Computed values

Crystal & Symmetry & Method & Rubidium electric field gradient (V$_{zz}$) [×10²¹ V/m²] & Rb quadrupolar asymmetry parameter η$_{Q}$ & abs(C$_{Q}$) for Rb [MHz] & Highest pure quadrupole resonance frequency of rubidium [MHz] \\
\hline
Rb$_{2}$Ce$_{3}$S$_{6}$ & C2/m & r²SCAN+rVV10 & -4.56 & 0.01 & 14.7 & 7.36 \\